We ran DFT-r2SCAN on an O atom (neighbours Ga at 1.87 Å (which has 5 O), In at 2.09 Å (6 O), In at 2.19 Å (4 O), In at 2.40 Å (6 O); 3.54 Å from the defect) at an O vacancy (charge +1; the missing O was bonded to 2 In and 1 Ga; nearest metals In at 2.0 Å, In at 3.0 Å, Ga at 3.1 Å, Ga at 3.2 Å and Ga at 3.3 Å) in amorphous In-Ga mixed oxide with a molar In-to-Ga ratio of 1:1 (remark: not checked against measurements; a learned potential made the glass; this form is never the stable one in HSE06) and found that its A<sub>iso</sub>(¹⁷O) is -71.9 MHz, its principal ¹⁷O hyperfine coupling constant of smallest magnitude is -60.2 MHz, its principal value of A(¹⁷O) with the second-largest magnitude is -60.2 MHz and its largest-magnitude principal value of the ¹⁷O hyperfine tensor is -95.3 MHz.

We ran r²SCAN+rVV10 on polar orthorhombic (Pca21) Hf0.5Zr0.5O2 with S on 6.25% of the anion sites (0 GPa, Hf<sub>16</sub>Zr<sub>16</sub>O<sub>60</sub>S<sub>4</sub> quasirandom supercell, single configuration) and found that its V/N<sub>cation</sub> is 34.57 Å³ and its d<sub>polar</sub>, anion average, referenced to fluorite sites is 0.359 Å.

When an O atom (bonded to 3 In; 3.01 Å from the defect) at an O vacancy (charge 0; the missing O was bonded to 4 In; nearest metals In at 1.6 Å, In at 2.1 Å, In at 2.1 Å and In at 2.7 Å) in glassy In<sub>2</sub>O<sub>3</sub> is calculated with DFT-r2SCAN (remark: such values missed their lab check; a learned potential made the glass; it may ionize in a larger cell), the electric quadrupole coupling constant C_Q of the O-17 nucleus is 3.83 MHz and the quadrupolar asymmetry parameter η<sub>Q</sub> is 0.58.

When the gas-phase dissociative electron attachment e⁻ + HfCpBr → HfCp⁻ + Br is calculated with r²SCAN-D4//ωB97X-D3(BJ) (remark: not checked against measurements; a ground state's spin is unsure), the thermodynamic energy threshold E<sub>thr</sub> at 0 K is 4.39 eV.

When an M-phase (P21/c) Hf<sub>0.5</sub>Zr<sub>0.5</sub>O<sub>2</sub> (111) film with 2 layers of metal ions and vacuum on both sides (Hf/Zr alternating plane by plane, after adsorption of 4 H<sub>2</sub>O per side per 49 Å² cell) is calculated with one-shot HSE06 on r²SCAN+rVV10 orbitals and geometries (remark: not checked against measurements; sensitive to the arrangement of H; the k-mesh can miss a band edge), the electron affinity (EA) from the bulk conduction band minimum, higher-vacuum-level face is 1.80 eV and the electron affinity from the bulk CBM at the surface with the lower vacuum level is 1.64 eV.

When the step in which adsorbed CH<sub>2</sub>C(C)C(C)CHO and adsorbed O react to give adsorbed CH<sub>2</sub>C(C)C(C)CO and adsorbed OH on Ru(0001) is calculated with RPBE//rev-vdW-DF2, the E<sub>act</sub> vs. separately adsorbed reactants is 1.75 eV.

When AlHMe2 adsorbed on Si0.5Ge0.5(100)-(2×1), with one H on each dimer atom (not dissociated, surface concentration 0.82E14 cm-2) is calculated with RPBE-D3//r²SCAN+rVV10 (remark: not checked against measurements; one random arrangement of the alloy; counts from the monomer, though the vapour can be largely dimers), the adsorption energy E<sub>ads</sub> (negative = exothermic) is -0.58 eV.

When La-doped polar orthorhombic HfO<sub>2</sub> (Pca2₁) with La on 6.25% of cation sites and charge-compensating vacancies on 1.56% of O sites (film orientation (111), 0% biaxial strain, Hf<sub>30</sub>La<sub>2</sub>O<sub>63</sub> simulation cell, one quasi-random structure) is calculated with DFT (LDA) (remark: not checked against measurements), the calculated VBM–CBM gap (counting any defect levels) is 3.47 eV.